DFT results

Task: estimate the r2SCAN + SOC result for L21 Au2ScAl (remark: not checked against measurements; the lattice has imaginary phonons at 295 K in one or more functionals).
Answer: Sharvin conductance per unit area through the (001) plane 0.656 ×10¹⁵ S/m², Sharvin conductance per unit area through the (110) plane 0.689 ×10¹⁵ S/m², Sharvin conductance per unit area through the (111) plane 0.732 ×10¹⁵ S/m² and average Sharvin conductance per unit area over all plane orientations 0.694 ×10¹⁵ S/m²